Simulation summary

crystal & space group & system & theory & result \\
\hline
Ga8Sn3Te17 & #75 & light: sun, lifetime: 1, gap: HSE06, bands: semilocal & a photovoltaic cell's simulation (drift-diffusion, with HSE06's gap and AMSET on r²SCAN's bands) & photovoltaic efficiency η in sunlight 14.8 %; Voc (solar illumination) 0.63 V; short-circuit current density J_sc normalized to solar irradiance 313 mA/W; J–V curve fill factor under solar irradiation 74 % \\
CaLaAl4Si4 & P-3m1 & - & DFT (r2SCAN) & density 3.11 g/cm³; energy relative to competing phases -4 meV per atom; energy of cohesion 4.32 eV atom⁻¹; DOS at E_F 0.20 per eV per atom \\